DFT results

r2SCAN gives CaV2In4 (space group I4/mmm) (on the lattice of CaTi2In4) a nearest-neighbor distance averaged over all atoms of 2.953 Å and a mean distance between the vanadium site and the 10 closest atoms of 2.981 Å.